According to r2SCAN+rVV10, Ge(100) slab with HBr uptake of 1.6 molecules per square nanometre, built from the bare p(2×2) surface with buckled dimers (1.28 nm² supercell) (remark: from a provisional projection) has a mean H-Ge ICOHP (added H bonded to 1 Ge) of -6.08 eV and a mean H-Ge bond order ICOBI (added H bonded to 1 Ge) of 0.93.